DFT results

Task: estimate the DFT (PBEsol) result for an ordered Cd0.6Hg0.4Te(100) slab [Imm2, orthorhombic] (film thickness 4.6 Å).
Answer: surface energy 0.2 J/m2

Q: What does r2SCAN meta-GGA give for In2 Nb1 O8 Ta1 [P2, monoclinic]?
A: The density is 7.196 g/cm³, the mean distance to the nearest neighbour is 1.961 Å, the lattice constant a is 4.855 Å, the lattice constant b is 5.807 Å, the lattice constant c is 5.170 Å and the β of the conventional cell is 91.18 °.

Q: What does N12 give for Li_i^{×} in Na2 O3 Pd1 [C2/m, monoclinic] (36 atoms per supercell, pure elements as reference) (remark: doubtful: it includes the strain energy of another functional's geometry)?
A: The formation energy is -0.1 eV.

Q: What does HSE06 hybrid DFT give for Ag9 Al17 Cu9 In1 [R3m, rhombohedral]?
A: The density of states within about 0.4 eV of the Fermi level is 0.243 states/eV per atom.

Task: estimate the DFT (PBEsol) result for a Ga2 Mo1 Ti2(100) slab [P4/mbm, tetragonal] (film thickness 13.5 Å).
Answer: density of states within about 0.2 eV of the Fermi level 0.892 states/eV per atom

Task: estimate the HSE06 hybrid DFT result for an Al1 Sb1(001) slab [P4_2/mnm, tetragonal] (film thickness 10.9 Å).
Answer: surface energy 0.5 J/m2

Q: What does HSE06 hybrid DFT give for a (100) slab of Ag2 Pd5 Sc1 (film thickness ca. 8 Å, Miller indices {110} in the underlying tetragonal lattice, Zn substitution at the outermost Ag positions)?
A: The density of states within about 0.2 eV of the Fermi level is 0.175 states/eV per atom.

Q: What does r2SCAN meta-GGA give for an Au5 Co1 In4(010) slab [Cm, monoclinic] (film thickness 6.6 Å)?
A: The magnetic moment is 0.2 μB/atom.